DFT results

amorphous InGaZnO4 of low density (5.53 g/cm³), Ga atom (neighbours O at 1.83, 1.83 and 1.86 Å; H at 1.64 Å; nearest metal Zn at 3.09 Å; 1.64 Å from the defect) at an O vacancy holding two H (charge +2; as one H on metal and a hydroxyl; the missing O was bonded to 1 Ga and 2 Zn; nearest metals Ga at 2.1 Å, Zn at 2.2 Å, Zn at 2.5 Å, Zn at 3.3 Å and Ga at 3.9 Å) by LAK on r²SCAN geometries (remark: such values missed their lab check; a learned potential made the glass) => quadrupole coupling C_Q of ⁷¹Ga -12.4 MHz, field-gradient asymmetry η 0.40